Calculated properties

We ran r²SCAN on the 193Ir Mössbauer spectrum of Zr2IrAs [P21/m] and found that its quadrupole splitting (Ir) is -2.69 mm/s, its field gradient Vzz (Ir) is -16.2 ×10²¹ V/m² and its field gradient's asymmetry (Ir) is 0.70.

When the 197Au Mössbauer spectrum of Y2ScAuC [P4/mmm] is calculated with r²SCAN, the quadrupole splitting (Au) is 3.00 mm/s, the field gradient Vzz (Au) is 28.3 ×10²¹ V/m² and the field gradient's asymmetry (Au) is 0.00.

We ran r²SCAN on the 193Ir Mössbauer spectrum of CaIrSi2 [Cmcm] and found that its quadrupole splitting (Ir) is 2.84 mm/s, its field gradient Vzz (Ir) is 17.2 ×10²¹ V/m² and its field gradient's asymmetry (Ir) is 0.67.

We ran r²SCAN on Ir-193 Mossbauer data on triclinic Cu₇IrZn₄ [P1̄] and found that its quadrupole splitting (Ir) is 0.88 mm/s, its field gradient Vzz (Ir) is 5.32 ×10²¹ V/m² and its field gradient's asymmetry (Ir) is 0.69.